Calculated properties

crystal & space group & case & functional & remark & result \\
\hline
Pd$_{4}$NiAl$_{5}$ & P4/mmm, tetragonal & Ge substituting for Al (Ge$_{\mathrm{Al}}$) (site 1 of 3), 1 in 20 & GGA-PBEsol & - & ΔE$_{sub}$ 1.4 eV \\
Sc$_{3}$Fe$_{2}$RuSi$_{3}$ & Amm2, orthorhombic & - & r²SCAN+SOC & - & mean density of states in a window of roughly ±0.4 eV centred on E$_{F}$ 0.585 states/eV per atom; largest single-site spin moment (m$_{max}$) 1.178 Bohr magnetons; largest absolute orbital contribution to an atom's magnetic moment 0.030 Bohr magnetons \\
Hf3TiSe8 & R-3m & neutral O interstitial, 24-atom cell, from the pure elements & r²SCAN+D3(BJ) & - & defect formation enthalpy ΔH$_{f}$ -1.8 eV \\
Cs2PbSn2Te4 & C2/m & (010) surface, 6.6 Å film & HSE & - & ⟨d$_{NN}$⟩ 3.028 Å; slab thickness d between the centres of the outermost atoms 4.682 Å; min. internuclear distance 2.679 Å \\
orthorhombic Pb₂Sn₈SeSTe₈ & Cmmm & - & r²SCAN & doubtful & E$_{f}$ -0.4 eV atom⁻¹ \\
ScHfRuCo & F$\bar{4}$3m, cubic & (110) surface, 4.4 Å film & r²SCAN+rVV10 & - & mean density of states in a window of roughly ±0.2 eV centred on E$_{F}$ 0.668 states/eV per atom \\
CaV2O5 & P21/m & Ba substituting for Ca, 1 in 4 & r²SCAN & - & ΔE$_{sub}$ 0.5 eV \\
YNiCu & Pmma, orthorhombic & neutral Y vacancy defect (Vac$_{\mathrm{Y}}$), 24-atom cell & GGA-PBEsol & - & avg. 1NN radial relaxation around the defect (+ outward, − inward) -0.007 Å; maximum host-atom displacement 0.448 Å \\
LaPdPb & P-62m & - & r²SCAN+rVV10 & - & calculated electronic band gap 0.0 eV \\
TiNbGe$_{2}$Si$_{2}$ & C2, monoclinic & (100) surface, 8.5 Å film & rev-vdW-DF2 & doubtful: it includes the strain energy of another functional's geometry & γ$_{surf}$ 1.9 J/m2 \\
Sc$_{3}$AlN$_{4}$ & Pmmn, orthorhombic & - & PET-OMAD-S (machine-learned potential) & - & E$_{f}$ -1.8 eV atom⁻¹ \\
Ti$_{4}$Au$_{4}$Al$_{3}$In & Imm2, orthorhombic & - & HSE & - & E$_{f}$ -0.5 eV atom⁻¹ \\
γ-lead tetragermanate & - & neutral O vacancy defect (Vac$_{\mathrm{O}}$) (site 5 of 5), 28-atom cell, from the pure elements & HSE & doubtful: it includes the strain energy of another functional's geometry & defect formation enthalpy ΔH$_{f}$ 3.9 eV \\
Cs$_{3}$F$_{2}$Cl & P$\bar{3}$m1, trigonal & - & r²SCAN+D4 & - & E$_{f}$ -2.7 eV atom⁻¹ \\
Mn$_{3}$Fe$_{2}$Co$_{2}$ & R3m, rhombohedral & (11$\bar{2}$0) surface, 3.6 Å film & HSE & - & calculated electronic band gap 0.0 eV \\
SrMgH$_{4}$ & Cmc2$_{1}$, orthorhombic & Sc substituting for Sr (Sc$_{\mathrm{Sr}}$), 1 in 8 & GGA-PBEsol & doubtful: the result may have an error that comes from the set-up or the analysis & average distance from the dopant site to its 10 nearest neighbors 2.306 Å \\
Ti$_{2}$SSe$_{2}$Te & Pm, monoclinic & - & rev-vdW-DF2 & - & volume 22 A^3/atom \\
CaAg$_{2}$SiSe$_{4}$ & I222, orthorhombic & (100) surface, 10.6 Å film & rev-vdW-DF2 & doubtful: it includes the strain energy of another functional's geometry & γ$_{surf}$ 0.4 J/m2 \\
WCoNi2 & I-4m2 & neutral Co vacancy, 32-atom cell, from the pure elements & r²SCAN-L & doubtful: it includes the strain energy of another functional's geometry & defect formation enthalpy ΔH$_{f}$ 1.8 eV \\
MnFe$_{2}$Ni & I4/mmm, tetragonal & (100) surface, 6.9 Å film & PET-OMat-S (machine-learned potential) & - & γ$_{surf}$ 2.6 J/m2 \\
Pb$_{4}$S$_{2}$SeTe & Pm, monoclinic & neutral S-on-Se antisite defect (S$_{\mathrm{Se}}$), 32-atom cell & HSE12s & - & calculated max. energy gap near E$_{F}$ 0.573 eV; calculated energy separation between the highest filled and lowest empty states 0.573 eV \\
Cd$_{2}$ZnSe$_{3}$ & P3m1, trigonal & (11$\bar{2}$0) surface, 10.5 Å film & r²SCAN & - & electron affinity (EA) 4.1 eV \\
CaScTiPt$_{2}$ & I$\bar{4}$m2, tetragonal & - & rev-vdW-DF2 & - & E$_{f}$ -0.9 eV atom⁻¹ \\
Heusler ScAg$_{2}$In & - & - & r²SCAN+SOC & doubtful & mean density of states in a window of roughly ±0.4 eV centred on E$_{F}$ 0.426 states/eV per atom \\